Computed values

formula, symmetry, method, barycentre of the filled part of the Bi 6p band referenced to the valence band edge Ev [eV], H 1s electron count per atom (filled states), barycentre of the filled part of the H 1s band referenced to the valence band edge Ev [eV]
La2BiH3, C2/m, r²SCAN, -1.43, 1.1, -3.81